Simulation summary

Task: estimate the PBEsol result for ordered Y2PtBr0.5Cl0.5 (space group P4/mmm, #123).
Answer: formation enthalpy -1.11 eV atom⁻¹

Task: estimate the r2SCAN result for SrMg2P2 (space group P-3m1, #164).
Answer: formation enthalpy -1.16 eV atom⁻¹

Q: What does r2SCAN+rVV10 give for ordered Mg0.4Cd0.2Zn0.4Se (space group Imm2, #44)?
A: The formation enthalpy is -1.04 eV atom⁻¹.

Task: estimate the PBEsol result for Y6Hf12Ga4N9 (space group C2/m, #12).
Answer: formation enthalpy -1.32 eV atom⁻¹